DFT results

Calculations on a neutral Ga monovacancy (9-fold site) in tetragonal Ga5Mg2 in I4/mmm, #139 (28-atom cell, Ga-rich) with PBEsol yield an energy of formation of 1.02 eV.

Calculations on a neutral Li interstitial defect in orthorhombic In8P7As in Pmmm, #47 (32-atom cell, from the pure elements) with PBEsol yield an energy of formation of -0.63 eV.